Simulation summary

Within DFT (r2SCAN), BaFe12O19 (P63/mmc, hexagonal) (remark: with HSE06's ε∞) is found to have a highest Γ-point phonon frequency including LO-TO splitting of 723 cm^-1.
Within r2SCAN+U, harmonic, orthorhombic TbMnO3 (remark: with Born charges and ε∞ in PBEsol+U) is found to have a highest Γ-point phonon frequency including LO-TO splitting of 668 cm^-1.
Within revTPSS, tenorite (CuO) (remark: the same as without the splitting, since it is a metal in revTPSS) is found to have a highest Γ-point phonon frequency including LO-TO splitting of 549 cm^-1.
zircon-type YbPO4 was studied in PBE+D3 (remark: the same as without the splitting, since it is a metal in PBE+D3), where its highest Γ-point phonon frequency including LO-TO splitting equals 1019 cm^-1.
Within HSEsol, CdCl2 (R-3m, rhombohedral) is found to have a highest Γ-point phonon frequency including LO-TO splitting of 238 cm^-1.
Measurements on CdTe (F-43m) find a zone-centre LO phonon of 171 cm⁻¹ (bulk, unstrained, Raman). Within r2SCAN+D3, zinc blende CdTe (F-43m, cubic) is found to have a highest Γ-point phonon frequency including LO-TO splitting of 166 cm^-1 and a Γ-point LO phonon wavenumber of 166 cm^-1.
Within r2SCAN+rVV10, harmonic, 1T-PtS2 (P-3m1, trigonal) is found to have a highest Γ-point phonon frequency including LO-TO splitting of 344 cm^-1.
Ti3GeC2 (P63/mmc, hexagonal) was studied in r2SCAN+rVV10 (remark: the same as without the splitting, since it is a metal in r²SCAN+rVV10), where its highest Γ-point phonon frequency including LO-TO splitting equals 681 cm^-1.
ZnCo2O4 (Fd-3m) was studied in HSEsol, where its highest Γ-point phonon frequency including LO-TO splitting equals 767 cm^-1.
Within LAK, spinel LiTi2O4 (remark: the same as without the splitting, since it is a metal in LAK) is found to have a highest Γ-point phonon frequency including LO-TO splitting of 642 cm^-1.
When PbF2 (Fm-3m) is measured, the zone-centre LO phonon is 340 cm⁻¹ (fluorite, 100 K). Within DFT (r2SCAN), PbF2 (Fm-3m, cubic) is found to have a highest Γ-point phonon frequency including LO-TO splitting of 328 cm^-1 and a Γ-point LO phonon wavenumber of 328 cm^-1.
scheelite-type CaMoO4 (I41/a) was studied in r2SCAN+D4, where its highest Γ-point phonon frequency including LO-TO splitting equals 920 cm^-1.